rhombohedral YOF (space group R-3m), P on F's site by r2SCAN with HSE06 band edges (remark: an unsure finite-size correction; the host's gap may be too narrow) => (6+/4+) transition level above the valence band 2.23 eV, (6+/4+) transition level below the conduction band 4.41 eV, (4+/2+) transition level above the valence band 3.15 eV, (4+/2+) transition level below the conduction band 3.49 eV
Si(100)-(2×1) surface with every surface dimer terminated by one H per atom, etch step (*Ge)2(*SiH)SiF + HF(g) + H2O(g) → (*Ge)(*SiH)SiF2 + *GeH + H2O(g) (HF breaking the Si-Ge back bond, with H2O as the proton's relay; Ge in place of two of the site's Si neighbours), lateral cell area of 1.18 nm² by RPBE//r2SCAN+rVV10 (remark: r2SCAN+rVV10 missed its lab check on barriers; a higher saddle may lie on the way; the saddle covers only a later part of the step) => intrinsic activation energy (relative to the adsorbed reactant) 1.13 eV, transition-state energy relative to the separated reactants 1.09 eV
an antiparallel bilayer of HfSe2 on GaSe sliding from AbbA BaC to AbbA CbA stacking, sites lettered from the bottom, anions in capitals, strained to a common lattice by LDA (remark: not checked against measurements) => a 3.691 angstrom, electrostatic potential step change (top − bottom, in vacuum) -57.9 mV, 2D switchable OOP polarization (half the absolute change in dipole moment per area) 0.256 pC/m, sliding barrier (out of AbbA CbA stacking) 29.32 meV per unit cell, sliding barrier per area (out of AbbA CbA stacking) 2.485 meV/Å², sliding barrier (out of AbbA BaC stacking) 5.27 meV per unit cell
gas-phase abstraction Ni(tmeda)Cl2 + CH3 → Ni(CH3N(CH3)CH2CHN(CH3)CH3)Cl2 + CH4, tmeda: tetramethylethylenediamine by ωB97M-V//ωB97X-D3(BJ) (remark: this method missed its lab check on transition metals' reaction enthalpies; spin-contaminated) => Δ$_{r}$H(298 K) -63.6 kJ mol⁻¹, ΔG of reaction at 100 °C and 1 bar -66.6 kJ mol⁻¹, ΔG of reaction at 200 °C and 1 bar -66.8 kJ mol⁻¹, ΔG of reaction at 300 °C and 1 bar -66.8 kJ mol⁻¹, ΔG of reaction at 400 °C and 1 bar -66.6 kJ mol⁻¹
a-Ga-Zn-O (cation ratio Ga:Zn = 1:5), Zn atom (bonded to 4 O; 3.32 Å from the defect) at an O vacancy holding one H (charge -1; as H on metal; the missing O was bonded to 1 Ga and 3 Zn; nearest metals Zn at 1.4 Å, Zn at 1.9 Å, Zn at 2.0 Å, Ga at 2.3 Å and Zn at 3.3 Å) by HSE06 on r2SCAN geometries (remark: such values missed their lab check; a learned potential made the glass; it may ionize in a larger cell; metals trap two of the electrons, and in HSE06 such forms are almost never as stable as charge +1) => ⁶⁷Zn NQCC (C_Q) 20.1 MHz
amorphous Ga-Zn oxide (Ga:Zn = 2:1), O atom (neighbours Ga at 1.85 Å (which has 4 O), Ga at 1.86 Å (4 O), Ga at 1.93 Å (3 O); 3.13 Å from the defect) at an O vacancy (charge 0; the missing O was bonded to 3 Ga; nearest metals Ga at 1.4 Å, Ga at 1.6 Å, Ga at 2.3 Å, Ga at 3.4 Å and Zn at 3.4 Å) by r2SCAN (remark: such values missed their lab check; a learned potential made the glass) => oxygen-17 quadrupolar coupling C_Q 6.00 MHz, η$_{Q}$ 0.19
the Σ3 (22-1)/(001)[1-10] asymmetric tilt grain boundary in CsCl-type IrAl by PBEsol (remark: not checked against measurements) => work of separation into two free surfaces 4.08 J/m^2
polar orthorhombic (Pca21) HfO2 with La on 6.25% of the cation sites, Si on 3.12% of the cation sites and compensating vacancies on 1.56% of the O sites, stress-free, one quasi-random Hf29La2SiO63 cell, single domain, axis 1 the long one and 3 along the polarization as counted from fluorite by r2SCAN (remark: not checked against measurements; a more distorted form of the stress-free polar phase is lower) => elastic constant C$_{44}$ 83 GPa, elastic constant C$_{55}$ 69 GPa, elastic constant C$_{66}$ 106 GPa
bare TiN(100), N atom (bonded to 2 C and Si, and to Ti of the surface; one of 2 alike) of intact adsorbed SiH(NMe2)3, coverage 0.86 per nm² by r2SCAN+rVV10 => min. N-C bond distance 1.47 angstrom, length of the longest nitrogen–carbon bond 1.48 angstrom, nitrogen–silicon bond length 1.97 angstrom, length of the N-Ti bond to the substrate 2.29 angstrom, perpendicular height above the outermost heavy atom of the adsorbate-free substrate 2.2 angstrom
substitutional Ag on the Se site in freestanding 2H-MoSe$_{2}$ monolayer by HSE06 (remark: such sites, shapes and spins missed their lab check) => total spin magnetization for charge state -1 2 Bohr magnetons, nearest-neighbour Ag–Mo distance in charge state -1 2.84 angstrom, Bader net charge on silver in charge state -1 0.06 e
amorphous In-Ga-Zn-O (In:Ga:Zn = 1:1:4), O atom (of a hydroxyl; neighbours Zn at 2.01 Å (which has 4 O), In at 2.19 Å (6 O), Zn at 2.28 Å (5 O); H at 0.974 Å; 0.97 Å from the defect) at an O vacancy holding two H (charge +2; as one H on metal and a hydroxyl; the missing O was bonded to 2 Ga and 1 Zn; nearest metals Ga at 1.8 Å, Zn at 1.9 Å, Ga at 2.0 Å, Ga at 3.2 Å and Ga at 3.4 Å) by r2SCAN ΔSCF (remark: a learned potential made the glass; without the cell's charged background, about 0.2 eV higher per unit of positive charge) => O 1s XPS binding energy shift vs. the mean over O atoms in the defect-free film 0.85 eV
the reaction cyclo[C(CH)CHCHCHCH]* → cyclo[C(C)CHCHCHCH]* + H* on Rh(211) by optB88-vdW//rev-vdW-DF2 (remark: not checked against measurements) => reaction energy for separately adsorbed reactants and products -0.39 eV